DFT results

Compound	Symmetry	Method	Volume [Å³ per atom]
PtTi₃N	I4/mcm	DFT-PBE	14
Ca₂H₃Br	R3̄m	r2SCAN+rVV10	16
WCdBa₂O₆	C2/m	DFT-HSE06	15
Sb₂SeI	P3̄m1	r2SCAN+rVV10	33